## LiLuTe2 (R-3m)
PET-OMAD-S (machine-learned potential) results
energy of formation: -1.09 eV per atom

## Ti3Ni4Si4 (Immm)
PET-OMat-S (machine-learned potential) results
energy of formation: -0.76 eV per atom

## Mo₂S₃Te (P2/m)
r2SCAN+D3(BJ) results
energy of formation: -0.85 eV per atom

## MgSc₄Ag₅ (P4/mmm)
DFT-PBEsol results
energy of formation: -0.29 eV per atom

## Ta₂NbCo₂Mo₄ (C2/m)
DFT-PBEsol results
energy of formation: -0.02 eV per atom

## MgZr (P4/nmm)
DFT (LDA) results
remark: doubtful: it includes the strain energy of another functional's geometry
energy of formation: -0.01 eV per atom

## MnAlB (C2/m)
DFT-r2SCAN results
energy of formation: -0.20 eV per atom

## RuCuZn₂ (R3̄m)
optPBE-vdW results
remark: doubtful: it includes the strain energy of another functional's geometry
energy of formation: 0.03 eV per atom